* Te(10$\bar{1}$0) with a NaLuS$_2$(10$\bar{1}$4) overlayer: r2SCAN+rVV10 with HSE06 band edges valence band offset E$_v$(NaLuS$_2$) − E$_v$(Te) -1.30 eV, conduction band offset E$_c$(NaLuS$_2$) − E$_c$(Te) 1.53 eV
* Ge$_4$As$_2$Te$_7$(0001) with a tetragonal BaTiO$_3$(110) overlayer: r2SCAN+rVV10 with HSE06 band edges valence band offset E$_v$(BaTiO$_3$) − E$_v$(Ge$_4$As$_2$Te$_7$) -2.48 eV, conduction band offset E$_c$(BaTiO$_3$) − E$_c$(Ge$_4$As$_2$Te$_7$) 0.64 eV
* SnS(100) with a tetragonal GeO$_2$(100) overlayer: r2SCAN+rVV10 with HSE06 band edges valence band offset E$_v$(GeO$_2$) − E$_v$(SnS) -3.55 eV, conduction band offset E$_c$(GeO$_2$) − E$_c$(SnS) -1.03 eV
* orthorhombic perovskite BaTiO$_3$(010) with a ZnSnAs$_2$(110) overlayer: r2SCAN+rVV10 with HSE06 band edges valence band offset E$_v$(ZnSnAs$_2$) − E$_v$(BaTiO$_3$) 3.23 eV, conduction band offset E$_c$(ZnSnAs$_2$) − E$_c$(BaTiO$_3$) 0.36 eV
* CuInSe$_2$(103) with an AgGaS$_2$(103) overlayer: r2SCAN+rVV10 (remark: not checked against measurements) valence band offset E$_v$(AgGaS$_2$) − E$_v$(CuInSe$_2$) -0.83 eV, conduction band offset E$_c$(AgGaS$_2$) − E$_c$(CuInSe$_2$) 0.74 eV
* hexagonal BN(0001) with an Ag$_2$SiO$_3$(010) overlayer: r2SCAN+rVV10 with HSE06 band edges valence band offset E$_v$(Ag$_2$SiO$_3$) − E$_v$(BN) -0.61 eV, conduction band offset E$_c$(Ag$_2$SiO$_3$) − E$_c$(BN) -4.11 eV
* cubic GaN(110) with a BP(110) overlayer: r2SCAN+rVV10 with HSE06 band edges valence band offset E$_v$(BP) − E$_v$(GaN) 2.02 eV
* Sc$_2$Se$_3$(111) with a Te(10$\bar{1}$0) overlayer: r2SCAN+rVV10 with HSE06 band edges valence band offset E$_v$(Te) − E$_v$(Sc$_2$Se$_3$) 0.84 eV, conduction band offset E$_c$(Te) − E$_c$(Sc$_2$Se$_3$) 0.00 eV
* I-42d ZnSnP2(110) on P-4m2 Ga2AsP(100) [zincblende (110)]: r2SCAN+rVV10 with dielectric-dependent hybrid r2SCAN band edges (remark: not checked against measurements) valence band offset E$_v$(ZnSnP$_2$) − E$_v$(Ga$_2$AsP) -0.12 eV, conduction band offset E$_c$(ZnSnP$_2$) − E$_c$(Ga$_2$AsP) -0.18 eV
* Sr$_3$Ti$_2$O$_7$(001) with an ilmenite-type CaSnO$_3$(0001) overlayer: r2SCAN+rVV10 with HSE06 band edges valence band offset E$_v$(CaSnO$_3$) − E$_v$(Sr$_3$Ti$_2$O$_7$) -1.45 eV, conduction band offset E$_c$(CaSnO$_3$) − E$_c$(Sr$_3$Ti$_2$O$_7$) -0.10 eV
* Ge(110) with a BaMgF$_4$(010) overlayer: r2SCAN+rVV10 with HSE06 band edges valence band offset E$_v$(BaMgF$_4$) − E$_v$(Ge) -6.21 eV, conduction band offset E$_c$(BaMgF$_4$) − E$_c$(Ge) 2.59 eV
* Pnma PbBr2(001) on F-43m InP(111)B: r2SCAN+rVV10 with HSE06 band edges valence band offset E$_v$(PbBr$_2$) − E$_v$(InP) -2.39 eV
* Fm-3m LaN(100) on Fm-3m HfO2(110): r2SCAN+rVV10 with HSE06 band edges valence band offset E$_v$(LaN) − E$_v$(HfO$_2$) 3.01 eV, conduction band offset E$_c$(LaN) − E$_c$(HfO$_2$) -1.78 eV
* CuGaSe$_2$(110) with a BeTe(110) overlayer: r2SCAN+rVV10 valence band offset E$_v$(BeTe) − E$_v$(CuGaSe$_2$) -0.06 eV
* MgO(100) with an InGaP$_2$(100) [zincblende (110)] overlayer: r2SCAN+rVV10 with HSE06 band edges valence band offset E$_v$(InGaP$_2$) − E$_v$(MgO) 1.96 eV, conduction band offset E$_c$(InGaP$_2$) − E$_c$(MgO) -2.95 eV
* hexagonal MoS$_2$(0001) with a CaP(10$\bar{1}$0) overlayer: r2SCAN+rVV10 with HSE06 band edges valence band offset E$_v$(CaP) − E$_v$(MoS$_2$) 0.68 eV, conduction band offset E$_c$(CaP) − E$_c$(MoS$_2$) 0.26 eV